Simulation summary

At the DD-PBE0 on HSE06 geometries level, Mg(Hf) in orthorhombic HfO₂ (hafnium oxide) in Pca2₁ (charge -1, spin 1/2, about C1 symmetry, nucleus: Hf with 7 O at 2.02 to 2.26 Å, 2.26 Å from the atom with the most spin) (remark: this charge is never the stable one; the electron may be partly the host's own; the isotropic part lacks core polarization) shows an isotropic ¹⁷⁷Hf hyperfine coupling a of -14.9 MHz and an axial ¹⁷⁷Hf hyperfine coupling b (A∥ = a + 2b) of -0.67 MHz.